We ran HSEsol on trigonal Ca2SF2 [P-3m1, No. 164] (+4.5% shear deformation between [0001] and [1-100]) and found that its lowest optical phonon at the zone centre (negative if imaginary) is 151.5 cm⁻¹.
When TiNiCuAl [F-43m] (at 8 GPa) is calculated with GGA-PBEsol (remark: without LO-TO splitting), the highest zone-center phonon is 337 cm⁻¹.
When orthorhombic Pb3SnSTeSe2 [Pmm2, No. 25] (+2% [100] uniaxial strain) is calculated with r2SCAN meta-GGA, the volume is 30.2 Å³ per atom.
When BSiPN4 [R3] is calculated with optPBE-vdW, the electron effective mass is 1.63 electron masses.
When tetragonal Al2GaP2As [I-4m2, No. 119] is calculated with LDA (VWN) (remark: doubtful), the electron effective mass is 0.34 electron masses.
We ran r2SCAN+D3(BJ) on monoclinic BF2 [P2_1/c, No. 14] and found that its calculated band gap is 5.55 eV.
We ran GGA-PBEsol on orthorhombic Rb4I3BrF4 [Amm2, No. 38] (+1% [001] uniaxial strain) and found that its volume is 28.9 Å³ per atom.
We ran r2SCAN+D3(BJ)-ATM on tetragonal InK2F5 [P4/mmm, No. 123] and found that its electron effective mass is 0.64 electron masses.
When orthorhombic ZrTaN2 [Pmc2_1, No. 26] is calculated with r2SCAN meta-GGA, the density is 9.024 g/cm³, the mean distance to the nearest neighbour is 2.083 Å, the lattice constant a is 3.342 Å, the lattice constant b is 5.724 Å, the lattice constant c is 5.774 Å and the mean distance from the Zr site to its 4 nearest neighbours is 2.161 Å.
Measurements on unstrained LaGaO3 (orthorhombic perovskite, Pnma) find a band gap of 4.4 eV. When rhombohedral LaGaO3 [R-3c] (+2.4% biaxial strain in the (0001) plane) is calculated with HSE12s, the calculated smallest direct gap is 5.369 eV.
We ran HSE06 hybrid DFT on Nb3V3Al2 [I4mm] and found that its calculated band gap is 0.00 eV.
When hexagonal ZnCsP [P6_3/mmc, No. 194] is calculated with GGA-PBEsol, the bulk modulus is 39 GPa.